Task: estimate the PBEsol on rescaled r2SCAN geometries result for the C-C pair (interstitial C) in RuAl (space group Pm-3m) (CsCl type structure, 108-site supercell, 5.24 Å apart, sharing no host neighbours, each C beside 2 Al and 4 Ru) (remark: not checked against measurements).
Answer: E_b (positive if bound) -0.045 eV

Task: estimate the LAK on r2SCAN geometries result for an O atom (bonded to 3 In; 3.29 Å from the defect) at interstitial H (charge -1; as H on metal; nearest metals In at 1.9 Å, In at 2.0 Å, In at 2.8 Å, In at 3.3 Å and In at 3.6 Å) in In2O3 with an amorphous structure (remark: such values missed their lab check; a learned potential made the glass; usually not the lowest form at this charge).
Answer: ¹⁷O quadrupole coupling constant (C_Q) 5.02 MHz

Task: estimate the DFT-r2SCAN result for an O atom (bonded to 1 Ga and 2 Zn; 2.40 Å from the defect) at an O vacancy holding two H (charge 0; as two H on metals; the missing O was bonded to 2 Ga and 1 Zn; nearest metals Ga at 1.8 Å, Ga at 1.9 Å, Zn at 2.4 Å, Zn at 2.6 Å and Ga at 3.4 Å) in amorphous Ga-Zn mixed oxide with a molar Ga-to-Zn ratio of 1:1 (remark: not checked against measurements; a learned potential made the glass; includes a lasting rearrangement of the glass; with the core hole its sign may differ).
Answer: initial-state O 1s core-level shift (CLS) from the mean O binding energy in the defect-free film -0.28 eV and defect-induced initial-state shift in the O 1s binding energy of the same atom 0.05 eV

Q: What does r2SCAN+rVV10 give for one adsorbed Pd atom on an Cu(110) substrate?
A: The distance to the closest Cu atom at the energetically most favorable site is 2.47 Å, the adsorption height at the most stable site, measured from the clean surface's topmost atom is 1.26 Å, the Bader charge q in the most favorable site is -0.31 e and the absolute value of the Hirshfeld-projected spin moment on the adatom, most stable site is 0.00 μ_B.

Task: estimate the rev-vdW-DF2 result for the band of the antisymmetric Ru-C stretch of C bonded to two C and four Ru (mixed with the antisymmetric Ru-C stretch of CH bonded to two C and two Ru; one mode per cell) at the reacting site after the step RuCp2 → C10H9Ru* + H* (RuCp2 dissociates at a C-H bond of a ring) on bare Ru(0001) (1.0 nm² cell) (remark: such values missed their lab check in r2SCAN+rVV10; the product may have lower forms).
Answer: harmonic frequency 456 1/cm

Q: What does HSE06-D3(BJ)//r2SCAN+rVV10 give for the reaction Mg(OCH3)* + F* + Si(CH3)3(OCH3)(g) → Mg(OCH3)2* + SiF(CH3)3(g) at a top Mg atom (originally bonded to 5 F) on MgF2(110) (1.58 nm² surface cell) (remark: not checked against measurements; a state may be metastable)?
A: The ligand-uptake reaction energy is 0.13 eV.

Task: estimate the DFT-r2SCAN result for an In atom (bonded to 4 O; 3.36 Å from the defect) at an O vacancy (charge 0; the missing O was bonded to 2 In, 1 Ga and 1 Zn; nearest metals In at 1.7 Å, Ga at 1.8 Å, Zn at 2.2 Å, In at 2.4 Å and In at 3.4 Å) in a-In–Ga–Zn–O with cation ratio In:Ga:Zn = 3:2:1 (remark: not checked against measurements; a learned potential made the glass; with the core hole its sign may differ).
Answer: initial-state In 1s core-level shift (CLS) from the mean In binding energy in the defect-free film 0.26 eV and defect-induced initial-state shift in the In 1s binding energy of the same atom 0.02 eV

Task: estimate the r2SCAN on HSE06 geometries result for the Li–Ga complex (Li_i–Ga_Si) in α-quartz SiO2 (charge +1, spin 1/2, about C1 symmetry, nucleus: O with 1 Si at 1.61 Å, 1 Ga at 1.81 Å and 1 Li at 1.94 Å, 3.02 Å from the atom with the most spin) (remark: HSE06, which gave the structure, may spread the hole too far).
Answer: electric quadrupole interaction constant eQV_zz/h of O-17 -4.73 MHz and integrated spin magnetization in the atom's Voronoi volume 0.040 electrons

Q: What does PBEsol ΔSCF on r2SCAN+rVV10 geometries give for a surface Al atom (bonded to 4 O, and to O of the adsorbate; 1.6 Å below the adsorbate-free surface's top heavy atom) beside intact adsorbed MeOH on hydroxyl-terminated alpha-Al2O3(0001) with 5.1 terminal and 5.1 bridging OH groups per square nanometer (adsorbate coverage of 0.73 per nm²) (remark: its calibration, in a metal, may not carry over; a bond of the surface opens)?
A: The Al 2p3/2 BE (vs. E_vac of the adsorbate-free surface, one-point calibration to experiment) is 80.20 eV.

Q: What does RPBE on rescaled r2SCAN geometries give for the C_i–S_Mo defect pair in Mo (space group Im-3m) (108-site supercell, pair distance 1.77 Å, no shared host neighbors, C coordinated to 5 Mo) (remark: not checked against measurements; the interaction reaches far, so further shells and periodic images may matter)?
A: The E_b (positive if bound) is 0.787 eV.

Task: estimate the detailed balance with unit sticking on r2SCAN+rVV10//rev-vdW-DF2 result for AlI adsorbed on Al-terminated Ni2Al3(10-11) (remark: the same calculation in rev-vdW-DF2 missed its lab check on binding energies).
Answer: log10 of the desorption rate constant in s⁻¹ at 200 °C -11.9, log10 of the desorption rate constant in s⁻¹ at 300 °C -7.1 and log10 of the desorption rate constant in s⁻¹ at 400 °C -3.7

Task: estimate the harmonic transition-state theory on optB88-vdW//rev-vdW-DF2 result for COH(ads) → CO(ads) + H(ads) on C54-TiSi2(131) (Si/Ti termination, a < b < c) (remark: the same calculation in rev-vdW-DF2 missed its lab check on barriers).
Answer: log10 k_fwd (s⁻¹) at 200 °C 7.2, log10 k_fwd (s⁻¹) at 300 °C 8.2, log10 k_fwd (s⁻¹) at 400 °C 8.9 and log10(k_rev/s⁻¹) at 300 °C, per site at unit coverages -0.8

Q: What does DFT-r2SCAN give for the N–Ca complex (N_O–Ca_Hf) in monoclinic HfO2 (lowest-energy configuration for each charge state) (remark: not checked against measurements)?
A: The relaxation volume in charge state 0 is 7.0 Å3.

Q: What does DFT-HSE06 give for a S atom occupying an O lattice site in hafnium zirconium oxide (HfZrO4) (space group Pc) (polar orthorhombic phase, Hf and Zr in alternate (001) planes, charge -1, spin 1/2, on the O site with 1 Hf and 2 Zr at a mean 2.11 Å, about C1 symmetry, nucleus: S with 2 Zr at 2.37 to 2.41 Å, 2 Hf at 2.47 to 3.00 Å and 2 O at 2.62 to 2.72 Å, part of the defect, 2.37 Å from the atom with the most spin) (remark: the isotropic part lacks core polarization)?
A: The ³³S principal hyperfine coupling constant of smallest magnitude is -3.57 MHz, the ³³S A-tensor eigenvalue with the middle absolute value is -3.88 MHz and the ³³S A-tensor eigenvalue with the largest absolute value is -4.39 MHz.

Q: What does DFT-r2SCAN give for an unsupported nanowire of diameter 0.79 nm with its axis along [110], made of tantalum carbide (TaC) (space group Fm-3m) (14 atoms per unit cell, composition Ta7C7, competing magnetic state with local moments up to 0.38 μ_B summing to 0.93 μ_B) (remark: not checked against measurements; magnetic here, unlike the bulk, perhaps spuriously; functionals differ widely on its moments; another spin state competes)?
A: The G_ball/A (300 K, transport along the wire) is 0.521 ×10¹⁵ S/m².

Task: estimate the LC-ωPBE-D3(BJ)/SMD//B3LYP-D4 result for the aqueous cleavage of the Ti-N bond of Ti(OH)3-NHTi(OH)3 (a cluster model of the oxidised surface of a nitride of Ti) by two HF (3 additional explicit water molecules, 1 M preassociated etchant, incoming ligand binds to the metal first) (remark: this method missed its lab check; includes the metal's uptake of water; the metal may hold too few waters; forms with a further bridge, which can be much lower, were left out).
Answer: ΔG of the reactant complex vs. separated reactants (25 °C) -50.4 kJ mol⁻¹, free energy of the second transition state (formation of the Ti–F bond) relative to the isolated reactants at 25 °C -60.2 kJ mol⁻¹ and Gibbs free energy of TS3 (Ti-N bond cleavage) relative to the separated reactants at 25 °C -61.6 kJ mol⁻¹

Q: What does LAK on r2SCAN geometries give for an O atom (bonded to 3 Ga; 3.59 Å from the defect) at interstitial H (charge +1; as a hydroxyl; nearest metals Ga at 2.3 Å, Ga at 2.5 Å, Zn at 2.6 Å, Ga at 2.6 Å and Zn at 3.1 Å) in amorphous Ga-Zn mixed oxide with a molar Ga-to-Zn ratio of 5:1 (remark: such values missed their lab check; a learned potential made the glass)?
A: The ¹⁷O quadrupole coupling constant (C_Q) is -5.46 MHz.

Task: estimate the DFT-HSE06 result for the O–Al complex (O_N–Al_Si) in sinoite (Si2N2O) (charge -1, spin 1/2, about C1 symmetry, nucleus: O with 2 Si at 1.62 to 1.63 Å, 3.54 Å from the atom with the most spin) (remark: this charge is never the stable one).
Answer: ¹⁷O A_iso -7.08 MHz, ¹⁷O anisotropic hfi parameter (A∥ − a)/2 -1.36 MHz, electric quadrupole interaction constant eQV_zz/h of O-17 -5.45 MHz, asymmetry of the EFG tensor 0.06, integrated spin magnetization in the atom's Voronoi volume 0.036 electrons and net s-electron spin within the atom's projector augmented-wave sphere 0.001 electrons

Q: What does ωB97M-V//ωB97X-D3(BJ) give for gaseous SiF3(iPr-amd) (name: (N,N'-diisopropylacetamidinato)trifluorosilane) (remark: the ion is at best metastable)?
A: The C 2p weight in the excess-electron MO of the relaxed anion is 47 %, the N 2p weight in the excess-electron MO of the relaxed anion is 27 %, the H 1s weight in the excess-electron MO of the relaxed anion is 7 %, the C 2s weight in the excess-electron MO of the relaxed anion is 6 %, the Si 3p weight in the excess-electron MO of the relaxed anion is 4 % and the fraction of the excess-electron orbital not spanned by the occupied free-atom shells at the anion equilibrium geometry is 7 %.

Q: What does r2SCAN molecular dynamics give for the recoil ejection of Al from the surface of AlN(10-10) terminated by one OH per surface Al atom and one H per surface N atom (24.74 eV Al recoil perpendicular to and away from the surface, site 3.09 Å below the outermost atom, 4 Al–N surface bonds, cell area 0.93 nm², 0 K, one run)?
A: The surface-normal KE of Al (t = 33.95 fs) is 7.85 eV, the surface-normal KE of Al (t = 40.93 fs) is 6.65 eV, the surface-normal KE of Al (t = 48.95 fs) is 5.35 eV, the surface-normal KE of Al (t = 57.21 fs) is 3.94 eV, the surface-normal KE of Al (t = 68.11 fs) is 2.50 eV and the surface-normal KE of Al (t = 81.44 fs) is 1.62 eV.

Task: estimate the HSE06 on r2SCAN geometries result for an In atom (bonded to 5 O; 3.53 Å from the defect) at interstitial H (charge -1; as H on metal; nearest metals In at 1.9 Å, In at 2.0 Å, Ga at 3.2 Å, Ga at 3.2 Å and In at 3.5 Å) in amorphous In-Ga mixed oxide with a molar In-to-Ga ratio of 1:2 (remark: such values missed their lab check, which had only other elements; a learned potential made the glass; usually not the lowest form at this charge; includes a lasting rearrangement of the glass; the sign means little, as η is near 1).
Answer: ¹¹⁵In quadrupolar coupling constant C_Q -304 MHz

Q: What does LAK on r2SCAN geometries give for an O atom (bonded to 1 Ga and 3 Zn; 3.54 Å from the defect) at interstitial H (charge -1; as a hydroxyl; nearest metals Zn at 2.3 Å, Zn at 2.4 Å, Zn at 2.6 Å, Zn at 2.7 Å and Ga at 3.0 Å) in amorphous Ga-Zn mixed oxide with a molar Ga-to-Zn ratio of 1:2 (remark: such values missed their lab check; a learned potential made the glass; metals trap two of the electrons, and in HSE06 such forms are almost never as stable as charge +1; includes a lasting rearrangement of the glass; the sign means little, as η is near 1)?
A: The ¹⁷O quadrupole coupling constant (C_Q) is 2.23 MHz.

Task: estimate the r2SCAN on r2SCAN+rVV10 geometries result for the reaction Si-O + NH3 → Si-NH2 + H-O of one molecule with one Si-O bond in amorphous-phase La2Si2O7 (for a representative 1.61 Å bond between the Si under attack (bound to 4 O) and the leaving-group O (bound to 1 Si and 2 La, at 95° and 139° to the bond)) (remark: barely checked against measurements; a learned potential made the glass; other bonds change too; probably about 0.2 eV too low, to judge by coupled cluster on molecules; the search is unsure in glasses with a metal; the attacked bond doesn't fully break).
Answer: transition-state energy relative to the gas-phase molecule and pristine glass 2.52 eV

Task: estimate the RPBE on r2SCAN geometries result for vacancy-mediated migration of Hf in intermetallic Ru2Al3 (space group I4/mmm) (substituting for Al, as a complex with a vacant Al site) (remark: the same calculation in r2SCAN missed its lab check; a lower, disordered structure isn't counted; an upper bound).
Answer: Q at fixed vacancy concentration 1.29 eV

Task: estimate the harmonic transition-state theory on r2SCAN+rVV10//rev-vdW-DF2 result for the reaction Al(C2H5)3* → Al(C2H5)2* + C2H5* on Al-terminated Al3Ta(110) precovered with 17.9 Ta per nm² (1.4 nm² cell) (remark: the same calculation in rev-vdW-DF2 missed its lab check on clean surfaces' barriers; no saddle, as the path falls straight to the products; may be too fast, as any rise to the separated fragments isn't counted).
Answer: log₁₀ of the surface reaction probability per collision from the gas phase at 300 °C 0.0

Task: estimate the r2SCAN ΔSCF on r2SCAN+rVV10 geometries result for a C atom (in C6H18N3Sn; bonded to 3 H and N; one of 6 alike) of the adsorbed product of the step O-H* + Sn(NMe2)4 → O-Sn(NMe2)3* + HNMe2 on Ge(100)-2×1 surface saturated with H–Ge–Ge–OH dimers, all oriented the same way within a row (adsorbate coverage of 0.78 per nm²) (remark: its lab check passed, but had no case like this; the product may have lower forms).
Answer: C 1s BE (vs. E_vac of the adsorbate-free surface, one-point calibration to experiment) 290.30 eV

Q: What does CCSD(T)//ωB97X-D3(BJ) give for the gas-phase protolysis MgCp2 + HCl → MgCpCl + CpH?
A: The ΔH_rxn at 298 K is -30.6 kJ mol⁻¹.

Q: What does HSE06 + one-dimensional multiphonon theory give for the H–F complex (H_i–F_i) in alpha-GaN (net magnetization 1 μB (q = +1), 0 μB (q = 0), metastable geometry for q = 0) (remark: the same atoms are lower as another defect; from an extrapolated curve; such values missed their lab check badly, and real capture can be far faster)?
A: The direct nonradiative multiphonon hole capture cross section at T = 300 K, initial charge state 0 is 1.7e-22 cm², the direct nonradiative multiphonon hole capture cross section at T = 450 K, initial charge state 0 is 6.5e-20 cm², the direct multiphonon hole capture coefficient at 300 K for the defect in charge state 0 is 1.7e-15 cm³/s and the apparent activation energy E_σ for hole capture at charge 0, from the cross-section near 300 K is 0.46 eV.

Task: estimate the HSE06 on r2SCAN geometries result for a Ga atom (bonded to 4 O at 1.82 to 1.90 Å) (the lower in coupling of 2 such) in a-In–Ga–Zn–O with cation ratio In:Ga:Zn = 1:2:1 (pristine, quenched model 6) (remark: such values missed their lab check; a learned potential made the glass).
Answer: ⁷¹Ga quadrupolar coupling constant C_Q 14.2 MHz

Task: estimate the r2SCAN+rVV10 result for a P atom occupying a S lattice site in B1 PbS.
Answer: Bader charge on P for defect charge state q = -1 -1.11 e

Task: estimate the DFT-r2SCAN result for the S–Pt complex (S_Si–Pt_Si) in diamond cubic Si (space group Fd-3m) (charge -2, C1 symmetry, local vibrational mode: the 2nd highest of 2, mostly of atoms other than the defect's S) (remark: less sure, as it changed much in a smaller cell).
Answer: harmonic frequency shift Δω for ³⁴S relative to ³²S at the defect's sulfur site -1.4 1/cm

Q: What does DFT-HSE06 give for the Si–Be complex (Si_Ga–Be_Ga) in β-Ga2O3 (space group C2/m) (charge +1, spin 1/2, on the Ga site with 4 O at a mean 1.84 Å and the Ga site with 4 O at a mean 1.84 Å, about Cs symmetry, nucleus: O with 1 Be at 2.04 Å and 2 Ga at 2.06 Å, with the most spin)?
A: The ¹⁷O A_iso is -51.2 MHz, the ¹⁷O anisotropic hfi parameter (A∥ − a)/2 is -134 MHz, the electric quadrupole interaction constant eQV_zz/h of O-17 is -14.2 MHz, the asymmetry of the EFG tensor is 0.00, the integrated spin magnetization in the atom's Voronoi volume is 0.919 electrons and the net s-electron spin within the atom's projector augmented-wave sphere is 0.013 electrons.